First-principles data

a-SiO2 with a surface OH coverage of 4.1 per nm², reaction O-H* + HfCp2Me2 → O-Hf(C5H5)2Me* + CH4 (HfCp2Me2 = bis(cyclopentadienyl)dimethylhafnium) at a full inhibitor layer of acetic acid (bound by AcOH + OH* → C2H3O2* + H2O; 3.4 per nm²), 10 Pa gas pressure, 1.45 nm² cell by transition-state theory on optB88-vdW//r²SCAN+rVV10 (remark: not checked against measurements; one patch of a glass that a learned potential made; the slab has a lower form; with estimated vibrations) => log10(k/s⁻¹) from the adsorbed state at 250 °C -3.1